rev-vdW-DF2//r2SCAN+rVV10 gives H$_2$O$_2$ on beta-Si$_3$N$_4$ (0001) having 6.0 OH/nm² plus 6.0 NH/nm² (non-dissociative adsorption, θ = 0.67 nm⁻²) (remark: not checked against measurements; the surface is metastable, as it has a lower form) an E$_{ad}$ (negative values indicate attraction to the surface) of -0.62 eV.

r2SCAN+rVV10//rev-vdW-DF2 predicts that AlCpI2 adsorbed on Al-terminated θ-CuAl2(001) (remark: the same calculation in rev-vdW-DF2 missed its lab check; an adsorbate has partly split) has an adsorption energy, with more negative values meaning stronger binding of -1.98 eV and an E$_f$ (vs. Al(s), CH$_4$(g), HI(g), H$_2$(g)) of 2.47 eV.

RPA+rSE@PBEsol//r2SCAN+rVV10 predicts that H$_2$S on a Si$_{0.5}$Ge$_{0.5}$(100) slab with Si-bound OH and Ge-bound H on each dimer, on alternating sides of the row (non-dissociative adsorption, θ = 0.82 nm⁻²) (remark: not checked against measurements; one random arrangement of the alloy) has an E$_{ad}$ (negative values indicate attraction to the surface) of -0.43 eV.

RPBE-D3//r2SCAN+rVV10 gives NH2 adsorbed on Si(100)-(2×1), with one H on each dimer atom (coverage 0.85 per nm², intact) (remark: not checked against measurements; at best metastable, as a reacted form is lower in r2SCAN+rVV10; a bond of the surface opens) an E$_{ad}$ (negative values indicate attraction to the surface) of -1.60 eV.

RPBE-D3//r2SCAN+rVV10 predicts that SiMe4 adsorbed on α-cristobalite SiO2(101) with 2.4 OSiMe3 and 2.4 OH per nm² (non-dissociative adsorption, θ = 0.61 nm⁻²) (remark: not checked against measurements; distant slab atoms move, so it may depend on the cell's size; one of several forms of this termination) has an E$_{ad}$ (negative values indicate attraction to the surface) of -0.39 eV.

HSE06-D3//r2SCAN+rVV10 predicts that CO on amorphous Al$_2$O$_3$ (7.2 F per nm²) (non-dissociative adsorption, θ = 0.90 nm⁻²) (remark: not checked against measurements; one small patch, and a learned potential made the glass; the surface is metastable, as it has a lower form) has an E$_{ad}$ (negative values indicate attraction to the surface) of -0.60 eV.

rev-vdW-DF2//r2SCAN+rVV10 gives the SiBr$_4$ adsorption complex on an isolated two-dimensional MoS$_2$ single layer (non-dissociative adsorption, θ = 0.72 nm⁻²) (remark: not checked against measurements) an E$_{ad}$ (negative values indicate attraction to the surface) of -0.44 eV.

rev-vdW-DF2 gives the CH$_3$N(CH$_3$)CH$_2$C(CH$_3$)O adsorbate on a Ni/Si-terminated NiSi(010) slab (bulk axes b < a < c) (remark: this method missed its lab check) an adsorption energy, with more negative values meaning stronger binding of -2.92 eV and a ΔE$_{form}$ (ref. CH$_4$(g), H$_2$O(g), NH$_3$(g), H$_2$(g)) of 2.50 eV.